Calculated properties

Within PBEsol, Zn2Ba3As4 (C2/m, monoclinic) (remark: without LO-TO splitting) is found to have a highest Γ-point phonon frequency of 241 cm⁻¹.

CrGe2 (I4/mmm) (on the lattice of CrSi2) was studied in HSE06 (remark: without LO-TO splitting), where its highest Γ-point phonon frequency equals 378 cm⁻¹.

Zn3BeSeTe3 (Pmm2, orthorhombic) was studied in r²SCAN (remark: without LO-TO splitting), where its highest Γ-point phonon frequency equals 449 cm⁻¹.

VCsBr6 (C2/m, monoclinic) (fixed CsVCl6 cell) was studied in PET-OMat-S (machine-learned potential) (remark: without LO-TO splitting), where its highest Γ-point phonon frequency equals 232 cm⁻¹.

Within PBEsol, CuRhMoW (Pmmm, orthorhombic) (remark: without LO-TO splitting) is found to have a highest Γ-point phonon frequency of 236 cm⁻¹.

Within r²SCAN+rVV10, ZrVS3Te (P3m1) (remark: without LO-TO splitting) is found to have a highest Γ-point phonon frequency of 351 cm⁻¹.

Within HSE06, MgBeZn2Te4 (R3m) (remark: without LO-TO splitting) is found to have a highest Γ-point phonon frequency of 475 cm⁻¹.

Within HSE06+D3, Al2TeS4 (C2/m) (on the lattice of Ga2TeS4) (remark: without LO-TO splitting) is found to have a highest Γ-point phonon frequency of 552 cm⁻¹.